Simulation summary

Crystal	Space group	System	Theory	Result
LiPd2	R-3m	spin-orbit: if heavy	phonons alone in r2SCAN, at 300 K	phonon-limited resistivity at 300 K in r2SCAN, with any correction for spin-orbit coupling 5.35 μΩ cm; mean free path of electrons at 300 K in r2SCAN, with any correction for spin-orbit coupling 16.6 nm
Mg4RhCu	P4/nbm	spin-orbit: if heavy	phonons alone in r2SCAN, at 300 K	phonon-limited resistivity at 300 K in r2SCAN, with any correction for spin-orbit coupling 14.12 μΩ cm; mean free path of electrons at 300 K in r2SCAN, with any correction for spin-orbit coupling 17.5 nm
MgRh2PdBi2	Cmmm	spin-orbit: if heavy	the Boltzmann equation for a metal (on r2SCAN's electron-phonon coupling, with PBEsol's spin-orbit correction)	phonon-limited resistivity at 300 K in r2SCAN, with any correction for spin-orbit coupling 39.64 μΩ cm; phonon-limited resistivity at 300 K along the best direction in r2SCAN, with any correction for spin-orbit coupling 17.83 μΩ cm; ratio of the highest to the lowest resistivity by direction in r2SCAN, with any correction for spin-orbit coupling 6.30; mean free path of electrons at 300 K in r2SCAN, with any correction for spin-orbit coupling 5.1 nm; Drude lifetime of the electrons at 300 K in r2SCAN, with any correction for spin-orbit coupling 8.2 fs; resistivity at 300 K of a square wire 8 nm wide in r2SCAN, with any correction for spin-orbit coupling 21.6 μΩ cm
CuAl3Se	R-3m	spin-orbit: if heavy	phonons alone in r2SCAN, at 300 K	phonon-limited resistivity at 300 K in r2SCAN, with any correction for spin-orbit coupling 71.40 μΩ cm; mean free path of electrons at 300 K in r2SCAN, with any correction for spin-orbit coupling 8.5 nm
ScGeSb	P4/nmm	spin-orbit: if heavy	the Boltzmann equation for a metal (on r2SCAN's electron-phonon coupling, with PBEsol's spin-orbit correction)	phonon-limited resistivity at 300 K in r2SCAN, with any correction for spin-orbit coupling 35.80 μΩ cm; phonon-limited resistivity at 300 K along the best direction 26.93 μΩ cm; ratio of the highest to the lowest resistivity by direction 3.90; mean free path of electrons at 300 K in r2SCAN, with any correction for spin-orbit coupling 3.7 nm; Drude lifetime of the electrons at 300 K in r2SCAN, with any correction for spin-orbit coupling 4.9 fs; resistivity at 300 K of a square wire 8 nm wide in r2SCAN, with any correction for spin-orbit coupling 39.7 μΩ cm
CoBeAl3	Cmcm	spin-orbit: if heavy	phonons alone in r2SCAN, at 300 K	phonon-limited resistivity at 300 K in r2SCAN, with any correction for spin-orbit coupling 14.52 μΩ cm; mean free path of electrons at 300 K in r2SCAN, with any correction for spin-orbit coupling 13.1 nm
Ti3N	R-3c	spin-orbit: if heavy	phonons alone in r2SCAN, at 300 K	phonon-limited resistivity at 300 K in r2SCAN, with any correction for spin-orbit coupling 80.97 μΩ cm; mean free path of electrons at 300 K in r2SCAN, with any correction for spin-orbit coupling 2.0 nm
NbIn4S2	P-3m1	spin-orbit: if heavy	phonons alone in r2SCAN, at 300 K	phonon-limited resistivity at 300 K in r2SCAN, with any correction for spin-orbit coupling 43.35 μΩ cm; mean free path of electrons at 300 K in r2SCAN, with any correction for spin-orbit coupling 4.1 nm
RuPtAl2	P4/mmm	spin-orbit: if heavy	the Boltzmann equation for a metal (on r2SCAN's electron-phonon coupling, with PBEsol's spin-orbit correction)	phonon-limited resistivity at 300 K in r2SCAN, with any correction for spin-orbit coupling 3.67 μΩ cm; phonon-limited resistivity at 300 K along the best direction in r2SCAN, with any correction for spin-orbit coupling 3.40 μΩ cm; ratio of the highest to the lowest resistivity by direction in r2SCAN, with any correction for spin-orbit coupling 1.28; mean free path of electrons at 300 K in r2SCAN, with any correction for spin-orbit coupling 63.4 nm; Drude lifetime of the electrons at 300 K 60.1 fs; resistivity at 300 K of a square wire 8 nm wide in r2SCAN, with any correction for spin-orbit coupling 20.6 μΩ cm
dizirconium silicide	I4/mcm	spin-orbit: if heavy	phonons alone in r2SCAN, at 300 K	phonon-limited resistivity at 300 K in r2SCAN, with any correction for spin-orbit coupling 20.46 μΩ cm; mean free path of electrons at 300 K in r2SCAN, with any correction for spin-orbit coupling 9.9 nm
ScHfTiN3	Imm2	spin-orbit: if heavy	the Boltzmann equation for a metal (on r2SCAN's electron-phonon coupling, with PBEsol's spin-orbit correction)	phonon-limited resistivity at 300 K in r2SCAN, with any correction for spin-orbit coupling 19.27 μΩ cm; phonon-limited resistivity at 300 K along the best direction in r2SCAN, with any correction for spin-orbit coupling 16.85 μΩ cm; ratio of the highest to the lowest resistivity by direction in r2SCAN, with any correction for spin-orbit coupling 1.38; mean free path of electrons at 300 K in r2SCAN, with any correction for spin-orbit coupling 5.0 nm; Drude lifetime of the electrons at 300 K in r2SCAN, with any correction for spin-orbit coupling 6.6 fs; resistivity at 300 K of a square wire 8 nm wide in r2SCAN, with any correction for spin-orbit coupling 25.6 μΩ cm
C49-titanium disilicide	-	spin-orbit: if heavy	phonons alone in r2SCAN, at 300 K	phonon-limited resistivity at 300 K in r2SCAN, with any correction for spin-orbit coupling 17.03 μΩ cm; mean free path of electrons at 300 K in r2SCAN, with any correction for spin-orbit coupling 14.3 nm